{"formula": "gaseous NbF5(NHMe2)", "case": "name: (dimethylamine)pentafluoroniobium", "xc": "ωB97X-D3(BJ)", "Hirshfeld charge of the niobium atom [e]": 1.03, "minimum Hirshfeld atomic charge q(F) [e]": -0.26, "Hirshfeld charge of the most positive fluorine atom [e]": -0.23, "Hirshfeld charge of the dimethylamine ligand [e]": 0.26}